DFT results

At the HSE06 level, Ba<sub>2</sub>MgCd<sub>3</sub>Ge<sub>4</sub> (C222) ((001) in-plane biaxial strain of +0.5%) shows a strain-induced change in total energy of 0.337 meV per atom and an average of the two in-plane principal stresses (tension taken as positive) of 0.417 GPa.

At the PET-OMat-S (machine-learned potential) level, rocksalt CaO (uniaxial strain ∥ [110]: -1.6%) shows a strain-induced change in total energy of 2.067 meV per atom and an applied uniaxial stress (σ > 0 for tension) of -2.901 GPa.

According to PET-OMAD-S+D3(BJ) (machine-learned potential), CdCN<sub>2</sub> (I-42d) ((100) in-plane biaxial strain of -1.5%) has a strain-induced change in total energy of 1.182 meV per atom and an average of the two in-plane principal stresses (tension taken as positive) of -0.732 GPa.

At the GFN1-xTB (tight binding) level, wurtzite InAs (P63mc) (+2% uniaxial strain along [11-20]) shows a strain-induced change in total energy of 1.485 meV per atom and an applied uniaxial stress (σ > 0 for tension) of 0.851 GPa.

According to PBEsol, Cs<sub>4</sub>AuHCl<sub>2</sub> (P2/m) (uniaxial strain ∥ [010]: +1%) has a strain-induced change in total energy of 0.137 meV per atom and an applied uniaxial stress (σ > 0 for tension) of 0.110 GPa.

According to PBEsol, Cu<sub>2</sub>ZnSiSe<sub>2</sub>Te<sub>2</sub> (Fmm2) (uniaxial strain ∥ [001]: +2%) has a strain-induced change in total energy of 1.390 meV per atom and an applied uniaxial stress (σ > 0 for tension) of 0.977 GPa.

At the MEAM (force field) level, MoPt<sub>2</sub> (Immm) (uniaxial strain ∥ [100]: -1%) shows a strain-induced change in total energy of 1.397 meV per atom and an applied uniaxial stress (σ > 0 for tension) of -2.917 GPa.

At the HSE06 level, Mn<sub>2</sub>Ge (P6<sub>3</sub>/mmc) (+4.5% shear deformation between [0001] and [11-20]) (remark: doubtful) shows a strain-induced change in total energy of 2.705 meV per atom and a shear stress component of 1.092 GPa.

According to r2SCAN+D3(BJ)-ATM, Ru4Al3In9 (P1) (+2.4% biaxial strain in the (001) plane, other dimensions held) has a strain-induced change in total energy of 16.07 meV per atom and an average of the two in-plane principal stresses (tension taken as positive) of 4.850 GPa.

According to HSE06, ZnCdO<sub>2</sub> (P4/mmm) ([001] axis strained by +3.6%, remaining dimensions unchanged) has a strain-induced change in total energy of 9.323 meV per atom and an applied uniaxial stress (σ > 0 for tension) of 6.648 GPa.

At the MACE-MPA-0 (machine-learned potential) level, B2NP (P3m1) (+3% biaxial strain in the (11-20) plane) shows a strain-induced change in total energy of 21.65 meV per atom and an average of the two in-plane principal stresses (tension taken as positive) of 12.81 GPa.

According to SevenNet-l3i5 (machine-learned potential), Ge<sub>2</sub>STe (Cm) ((100) biaxial strain, ε<sub>∥</sub> = +1.5%, ε<sub>⊥</sub> = 0) (remark: doubtful: it relaxed to a cell whose proportions differ from the given one's by over 8%) has a strain-induced change in total energy of 2.839 meV per atom and an average of the two in-plane principal stresses (tension taken as positive) of 1.192 GPa.

According to Tersoff (force field), wurtzite ZnO (+4.5% shear deformation between [1-100] and [11-20]) has a strain-induced change in total energy of 3.267 meV per atom and a shear stress component of 1.787 GPa.

At the LDA level, InGa<sub>2</sub>BP<sub>4</sub> (R3m) ((0001) biaxial strain, ε<sub>∥</sub> = +1%, ε<sub>⊥</sub> = 0) shows a strain-induced change in total energy of 2.437 meV per atom and an average of the two in-plane principal stresses (tension taken as positive) of 2.025 GPa.

According to r2SCAN, Al<sub>6</sub>PAs<sub>2</sub>Sb<sub>3</sub> (P3m1) ((0001) in-plane biaxial strain of -0.75%) has a strain-induced change in total energy of 1.347 meV per atom and an average of the two in-plane principal stresses (tension taken as positive) of -1.130 GPa.

At the LDA level, CdHg<sub>4</sub>SeTe<sub>4</sub> (R3m) ((11-20) in-plane biaxial strain of +1.5%) shows a strain-induced change in total energy of 3.339 meV per atom and an average of the two in-plane principal stresses (tension taken as positive) of 1.110 GPa.

According to PBEsol, Cu4SnSiS6 (Cm) (-2.4% biaxial strain in the (001) plane) has a strain-induced change in total energy of 10.12 meV per atom and an average of the two in-plane principal stresses (tension taken as positive) of -3.733 GPa.

According to r2SCAN, Mg2SiO4 (Fd-3m) (-3.6% biaxial strain in the (001) plane) has a strain-induced change in total energy of 32.39 meV per atom and an average of the two in-plane principal stresses (tension taken as positive) of -16.48 GPa.

At the r2SCAN+D3(BJ)-ATM level, ScGaAl<sub>2</sub>N<sub>4</sub> (P3m1) (uniaxial strain ∥ [0001]: -0.5%) shows a strain-induced change in total energy of 0.236 meV per atom and an applied uniaxial stress (σ > 0 for tension) of -1.302 GPa.

At the revTPSS level, TiSi4C5 (I-4) (+3.6% biaxial strain in the (001) plane) shows a strain-induced change in total energy of 24.92 meV per atom and an average of the two in-plane principal stresses (tension taken as positive) of 9.982 GPa.

At the r2SCAN level, RbKAlF<sub>5</sub> (Pmmm) (+4.5% shear deformation between [010] and [100]) shows a strain-induced change in total energy of 1.646 meV per atom and a shear stress component of 0.694 GPa.

According to rev-vdW-DF2, AuSn<sub>2</sub> (Pnnm) ((010) in-plane biaxial strain of +1.5%) (remark: doubtful) has a strain-induced change in total energy of 3.065 meV per atom.

According to rVV10, GeBi4Te7 (P-3m1) (+1.5% shear strain between [1-100] and [0001]) has a strain-induced change in total energy of 0.708 meV per atom and a shear stress component of 0.439 GPa.

According to r2SCAN, zincblende InSb (F-43m) (uniaxial strain ∥ [001]: +1.2%) has a strain-induced change in total energy of 0.587 meV per atom and an applied uniaxial stress (σ > 0 for tension) of 0.460 GPa.